Calculations on tetragonal CoPt2Pd2 (I4/mmm) (15 GPa) with PBEsol+SOC yield a net magnetic moment μ of 0.53 μB per atom.
Calculations on hexagonal Co6HfGe4 (P-6m2) with DFT (r2SCAN) yield a density ρ of 9.862 g/cm^3, an average distance from each atom to its closest neighbor of 2.356 Å, a unit-cell parameter a of 6.691 Å, a cell length c of 3.573 Å and an average distance from the Co site to the atoms in its nearest-neighbour shell of 2.489 Å.
With DFT (PBEsol), we obtain for rhombohedral Co5In2Ni (R3m) (+2% biaxial strain parallel to (10-10)) a net magnetic moment μ of 1.05 μB per atom.
With PBEsol+D3(BJ), we obtain for orthorhombic Al4GaNP4 (Imm2) (uniaxial strain ∥ [001]: -2%) a harmonic mean of the directional hole effective masses of 0.459 mₑ.